Computed values

orthorhombic Rb4IBr3F4 (Amm2); HSE06 hybrid DFT; alloy formation enthalpy from the I4/mmm parent compounds RbIF and RbBrF: -7.768 meV atom⁻¹